DFT results

r2SCAN+rVV10 predicts that yttrium niobium silicide (YNbSi) in No. 129 has a bulk modulus B of 109 GPa.
r2SCAN+U+rVV10 predicts that Gd2Mo3O12 in C2/c has a bulk modulus B of 81 GPa.
r2SCAN+rVV10 gives intermetallic La₂IrGa in No. 11 a bulk modulus B of 64 GPa.
r2SCAN gives barium scandium iridium oxide (Ba₃ScIr₂O₉) in No. 194 a bulk modulus B of 141 GPa.